DFT results

| Compound | Space group | Method | Cell volume per atom [Å³ per atom] |
|---|---|---|---|
| Bi3 In1 Te6 | Cmc21 | r2SCAN+rVV10 | 35 |
| Au1 K1 Te3 Zr1 | P21/m | r2SCAN+rVV10 | 30 |
| Ca2 Cu6 Mg1 | P-3m1 | DFT-r2SCAN | 17 |
| Co3 Fe4 | Cm | DFT-r2SCAN | 11 |
| LaZnIn3 | I4mm | DFT-r2SCAN | 25 |
| MgCu8In3 | P3m1 | DFT-r2SCAN | 14 |
| Pb2 Sn3 Sr1 Te6 | C2/m | r2SCAN+rVV10 | 34 |
| Br6 H1 Mo1 Tl1 | C2 | r2SCAN+U+rVV10 | 30 |
| Th3P4-type Gd3S4 | - | DFT-r2SCAN | 21 |
| Al8 Cu6 Mg1 | R-3 | DFT-r2SCAN | 15 |
| W4MoO12 | P1 | r2SCAN+U | 13 |
| Dy1 In1 Ir1 | P-62m | DFT-r2SCAN | 21 |